[transition-state theory on r²SCAN+rVV10] amorphous SrTiO3, reaction Ti-O + NH3 → Ti-NH2 + H-O of one molecule with one Ti-O bond, at one 1.77 Å bond picked for a low transition state, with the attacked Ti bonded to 5 O, and the leaving O to 1 Ti and 3 Sr at angles of 91°, 100° and 147° to the bond (remark: not checked against measurements; a learned potential made the glass; other bonds change too; the search is unsure in glasses with a metal; the attacked bond doesn't fully break; no tunnelling or back reaction): base-10 logarithm of the per-bond reaction rate in s⁻¹ under equilibrium with the gas phase (p = 1 bar, T = 400 °C) = 0.8, base-10 logarithm of the per-bond reaction rate in s⁻¹ under equilibrium with the gas phase (p = 1 bar, T = 900 °C) = 2.4
[transition-state theory on r²SCAN+rVV10] non-crystalline HfSiO4, reaction Si-O + NH3 → Si-NH2 + H-O of one molecule with one Si-O bond, at one 1.59 Å bond of the attacked SiO4 unit, selected for low transition-state energy, the leaving O bridging 1 Si and 1 Hf at an angle of 117° (remark: not checked against measurements; a learned potential made the glass; other bonds change too; the search is unsure in glasses with a metal; the attacked bond doesn't fully break; no tunnelling or back reaction): base-10 logarithm of the per-bond reaction rate in s⁻¹ under equilibrium with the gas phase (p = 1 bar, T = 400 °C) = 0.5, base-10 logarithm of the per-bond reaction rate in s⁻¹ under equilibrium with the gas phase (p = 1 bar, T = 900 °C) = 5.0